First-principles data

PBE0-D3(BJ)/SMD//B3LYP-D4 with no outer waters run on aqueous conversion of [Co(C2H3O2)3(H2O)3]⁻ (octahedral, quartet, ligand bound by 3 carboxyl O) to [Co(C2H3O2)3(H2O)]⁻ (octahedral, quartet, ligand bound by 5 carboxyl O), balanced by liquid water; ligand, in any protonation state: acetate (remark: not checked against measurements) finished: standard Gibbs energy change at 25 °C = -11.6 kJ/mol